DFT results

r2SCAN predicts that the asymmetric 33.6° grain boundary (-2 -13 5)/(-3 -3 2) (Σ33) in bcc W has a site-to-nucleus distance of the largest interstitial site of 2.14 angstrom.